* elementary step WOCl4* → WCl4* + O* on the Si termination of tetragonal WSi2(112) at 7.2 nm⁻² H precoverage, slab area 1.24 × 10⁻¹⁴ cm² per cell: harmonic transition-state theory on optB88-vdW//rev-vdW-DF2 (remark: the same calculation in rev-vdW-DF2 missed its lab check on clean surfaces' barriers; the layer rearranges into a higher form than its reference, and a lower one may exist; DFT didn't follow the whole path; may be too fast, as any rise to the separated fragments isn't counted) log10 of the forward rate constant in s⁻¹ (200 °C) -1.6, log10 of the forward rate constant in s⁻¹ (300 °C) 1.0, log10 of the forward rate constant in s⁻¹ (400 °C) 2.8